zinc blende cadmium(II) sulfide in F-43m, No. 216 by MACE-MPA-0 (machine-learned potential) -> polycrystalline longitudinal sound velocity 3.926 km s⁻¹, S-wave velocity of the polycrystalline material 1.764 km s⁻¹, Debye temperature Θ<sub>D</sub> from the average sound velocity 199.1 K; vs lab value: CdS (hexagonal, class 6mm, P63mc): transverse speed of sound = 1800 m/s (piezoelectrically stiffened shear mode v4D); CdS (hexagonal, point group 6mm, P63mc): longitudinal speed of sound = 4.5 km/s (single crystal, extensional mode); CdS (wurtzite, P63mc): Debye temperature = 219 K (0 K)
Ta-W-Nb compound TaW<sub>2</sub>Nb in F-43m, No. 216 by PET-OMAD-S (machine-learned potential) -> polycrystalline longitudinal sound velocity 4.422 km s⁻¹, S-wave velocity of the polycrystalline material 2.042 km s⁻¹, Debye temperature Θ<sub>D</sub> from the average sound velocity 269.0 K